First-principles data

* rock-salt ZrN (Fm-3m): optB88-vdW DOS within ~0.2 eV of EF 0.333 states/eV per atom, average band velocity magnitude at EF 10.25 10⁵ m/s
* RuNiAl2, (110)-oriented film, ~10 Å thick, outermost Al replaced by Ti: r2SCAN DOS within ~0.2 eV of EF 0.564 states/eV per atom
* NbRu2Al (P4/mmm): MS2 DOS within ~0.2 eV of EF 0.278 states/eV per atom, average band velocity magnitude at EF 4.768 10⁵ m/s
* HfMoCN (P3m1), (11-20) surface, 7.4 Å film: PBEsol DOS within ~0.2 eV of EF 0.561 states/eV per atom